Computed values

CuAlSi2P4 (space group I-4) was studied in HSE06 hybrid DFT, where its heat of formation equals -0.40 eV atom⁻¹.

Within r2SCAN meta-GGA, IrSb (space group P63/mmc) is found to have a heat of formation of -0.23 eV atom⁻¹.

Within r²SCAN+rVV10, Li2CdBr4 (space group Cmmm) is found to have a heat of formation of -1.44 eV atom⁻¹.

Within r2SCAN meta-GGA, TiNbB4 (space group Immm) is found to have a heat of formation of -0.96 eV atom⁻¹.